1. InGaZnO4 in the amorphous phase, 11 non-hydroxyl O atoms (those within 4 Å of the defect) at interstitial H (charge -1; as a hydroxyl; nearest metals Ga at 2.5 Å, Ga at 2.7 Å, In at 2.7 Å, Zn at 2.7 Å and Ga at 2.8 Å): r²SCAN (remark: not checked against measurements; a learned potential made the glass; it may ionize in a larger cell; metals trap two of the electrons, and in HSE06 such forms are almost never as stable as charge +1; includes a lasting rearrangement of the glass; without the cell's charged background, about 0.2 eV higher per unit of positive charge) mean initial-state O 1s binding-energy shift (relative to the same atoms without the defect) 0.02 eV